Calculated properties

RbReO2Cl4 [P1] by r2SCAN+rVV10 → average volume per atom 23.4 Å^3/atom
ZrCoSi [Pnma] by r2SCAN → ρ 6.68 g/cc, energy above the lowest-energy combination of other phases -37 meV per atom, energy of cohesion 5.84 eV/atom, DOS at EF 0.45 per eV per atom
TlAg3Se2 [C2/m, monoclinic] by r2SCAN+rVV10 → total magnetic moment per atom 0.00 Bohr magnetons per atom
RbNaNiF6 [F-43m, cubic] by r2SCAN+U → average volume per atom 14.5 Å^3/atom